Simulation summary

We ran GGA-PBEsol on an Ag_{Al} center in Al2NiO4 (space group I4_1/amd) (1 in 8) and found that its density of states N(E) averaged over approximately EF ± 0.4 eV is 0.412 states/eV per atom, its DOS spin polarization near EF is -69.68 %, its total spin moment ms of the cell is 8.892 μB and its largest on-site spin moment is 1.616 μB. We ran HSE on a Hg_{Zn} center in Zn2AgAu2Ca (space group P-3m1) (1 in 12) and found that its substitutional energy is 0.26 eV. When B4AlP3As2 (space group Imm2) is calculated with GGA-PBEsol, the mean atomic volume is 14.0 Å3/atom. When Zr6CoIn2 (space group P-62m) is calculated with r2SCAN+rVV10, the formation energy from the elements is -0.31 eV/atom. When MoTaC2 (space group P-6) is calculated with SCAN, the density of states N(E) averaged over approximately EF ± 0.4 eV is 0.295 states/eV per atom. We ran GGA-PBEsol on M-TaTbO4 and found that its mean atomic volume is 12.3 Å3/atom. We ran MACE-MPA-0 (machine-learned potential) on a Ga_{Au} center in Al2ZnAu2La (space group C2/m) (1 in 8) and found that its substitutional energy is 0.63 eV. We ran PET-OMAD-S (machine-learned potential) on CuW4Ta5 (space group P4/mmm) and found that its elastic stiffness constant C44 is 64.02 GPa, its VRH Poisson's ratio is 0.365, its longitudinal wave velocity of the polycrystalline aggregate is 4.178 km/s, its transverse sound velocity vt of the polycrystalline aggregate is 1.925 km/s and its elastic-constant Debye temperature TD is 255.1 K. We ran MACE-MPA-0 (machine-learned potential) on a (100)-oriented Sn2PdLa surface (space group Cmcm) (9.0 Å film) and found that its surface energy per unit area is 0.84 J m⁻². We ran LDA on VTi4Ge3 (space group I4/mcm) (remark: doubtful: it includes the strain energy of another functional's geometry) and found that its formation energy from the elements is -0.69 eV/atom. We ran GGA-PBEsol on a (10-10)-oriented AlCu2IrSc4 surface (space group R-3m) (4.0 Å film) and found that its work function φ is 3.29 eV. When As substituting for Si (site 2 of 4) in Sn2GeSi2 (space group P1) (1 in 12) is calculated with HSE (remark: doubtful: it includes the strain energy of another functional's geometry), the substitutional energy is 0.53 eV.